Simulation summary

rVV10 predicts that H2Hg2O3 in P-3m1 (on the lattice of H2Cd2O3) (remark: without LO-TO splitting) has a highest-frequency Γ mode without LO–TO splitting of 3572 cm-1.